{"compound": "CdBeSi2N4", "space_group": "I-4, No. 82", "method": "DFT (r2SCAN)", "magnetic moment [Bohr magnetons per atom]": 0.00}
{"compound": "intermetallic La12Ni6Pb", "space_group": "Im-3, No. 204", "method": "DFT (r2SCAN)", "magnetic moment [Bohr magnetons per atom]": 0.00}